According to DFT-r2SCAN, rhombohedral Zn4Au2Ag (R-3m) has a calculated Eg of 0.00 eV.
At the DFT-r2SCAN level, LiPdRhO4 (Imma) shows an average Bader charge of Li of 0.91 e, an average Bader charge of Pd of 1.44 e, an average Bader charge of Rh of 1.40 e and an average Bader charge of O of -0.94 e.
According to DFT-r2SCAN, monoclinic AlY4SiO8N (P21/c) has a density-of-states mass of conduction electrons of 0.57 m0, an electron effective density of states (Nc) at 300 K of 1.1e+19 cm⁻³, a ΔE to next CB of 0.55 eV, a mh of 4.5 m0, a mdh* of 9.5 m0 and an effective valence band density of states (300 K) of 7.3e+20 cm⁻³.
At the DFT-r2SCAN level, tetragonal ZnNi2Ge (P4/mmm) shows a N(EF) of 0.43 per eV per atom.
At the r2SCAN+SOC level, monoclinic ZrAuRbS3 (P21/m) shows a spin splitting of the valence band of 0.00 meV, a k-linear spin-splitting coefficient of the valence band of 0.00 eV Å, a conduction-band spin splitting Δc of 0.00 meV and a linear spin-splitting coefficient of the conduction band of 0.00 eV Å.
At the r2SCAN+U level, monoclinic NpCs2O2F4 (C2/m) shows a cell volume per atom of 20.3 Å3/atom.
At the DFT-r2SCAN level, tetragonal WCaBa2O6 (I4/m) shows a density-of-states mass of conduction electrons of 1.8 m0, an electron effective density of states (Nc) at 300 K of 6.2e+19 cm⁻³, a ΔE to next CB of 0.87 eV, a mh of 3.1 m0, a mdh* of 9.8 m0 and an effective valence band density of states (300 K) of 7.7e+20 cm⁻³.
At the DFT-r2SCAN level, Rh5GeSi2 (Pbam) shows a Fermi-level DOS projected onto Rh 4d orbitals (per eV per Rh atom) of 0.70, a Fermi-level DOS projected onto Ge 4s orbitals (per eV per Ge atom) of 0.022, a Fermi-level DOS projected onto Ge 4p orbitals (per eV per Ge atom) of 0.21 and a Fermi-level DOS projected onto Si 3p orbitals (per eV per Si atom) of 0.14.
According to DFT-r2SCAN, Ti6Sn5 (P63/mmc) has a Ti–Sn nearest-neighbor distance of 2.82 angstrom and a Sn–Sn nearest-neighbor distance of 2.85 angstrom.
At the DFT-HSE06 level, orthorhombic Ac3TlSe2 (Immm) shows a calculated band gap with SOC of 0.00 eV.
According to DFT-r2SCAN, Cu5ScS4 (Immm) has a me* of 0.83 m0.
At the DFT-r2SCAN level, monoclinic CsAcS2O8 (P21/m) shows a b-axis electron effective mass of 0.50 m0, a conduction-band effective mass 7° off the bc-plane normal of 0.51 m0 and an effective mass of electrons at an angle of 7° to the crystallographic c axis of 0.52 m0.
At the r2SCAN+rVV10 level, monoclinic Th(C2O4)2·4H2O (C2/c) shows a valence-band separation Ev1 − Ev2 of 0.00 eV.
At the DFT-r2SCAN level, tetragonal Au9CuMg2 (P4/mmm) shows a cell volume per atom of 16.9 Å3/atom.
According to DFT-r2SCAN, Ag3MoO3F3 (R3) has a K0 of 62 GPa.
According to r2SCAN+rVV10, Ba2Np3S8 (C2/m) has an energy above the hull (EAH) of 79 meV/atom, an E_coh per atom of 5.39 eV/atom and a theoretical density of 5.21 g/cm3.
According to DFT-r2SCAN, NiRh2 (P4/nmm) has a Ni local moment of 0.93 Bohr magnetons.
According to DFT-r2SCAN, Fe8Pt (I4/mmm) has a Fe–Fe nearest-neighbor distance of 2.41 angstrom and a Fe–Pt nearest-neighbor distance of 2.57 angstrom.
According to r2SCAN+rVV10, Rb2BrCl4 (P21/m) has an E_f of -1.35 eV/atom.
At the DFT-r2SCAN level, tetragonal RuMnGe4 (I4/mcm) shows a ρλ along the worst axis of 105 ×10⁻¹⁶ Ω m².
At the DFT-r2SCAN level, Ag5ZnIn (P4/mmm) shows a shear modulus of 17.8 GPa, an E of 50.0 GPa, a negative ratio of transverse to axial strain of 0.40, a theoretical density of 9.26 g/cm3, a hydrostatic bulk modulus of 86.5 GPa and a universal anisotropy index (5G_V/GR + KV/KR − 6) of 1.3.
At the r2SCAN+rVV10 level, Rb3CeU2Se6 (C2/m) shows an electron effective mass me* along the a direction of 0.42 m0, a b-axis electron effective mass of 0.43 m0 and a conduction-band effective mass normal to the (001) plane of 0.75 m0.
According to r2SCAN+rVV10, monoclinic InBe2RbCl6 (C2/c) has a modulus of the beryllium nuclear quadrupole coupling e²Qq/h of 1.24 MHz, a Be NQR frequency ν_NQR (highest line) of 0.621 MHz, a Vzz at the In nucleus of 4.77 ×10²¹ V/m², an asymmetry parameter of the electric field gradient at In of 0.52, a modulus of the indium nuclear quadrupole coupling e²Qq/h of 89.0 MHz and an In NQR frequency ν_NQR (highest line) of 14.5 MHz.
At the DFT-r2SCAN level, orthorhombic MoIn2Ba3O9 (Immm) shows a bulk/shear modulus ratio of 1.85, a vl of 5.97 km/s, a shear sound velocity of 3.35 km/s, a Debye velocity of 3.72 km/s, a ΘD of 455 K and a minimum phonon thermal conductivity of 1.2 W/(m·K).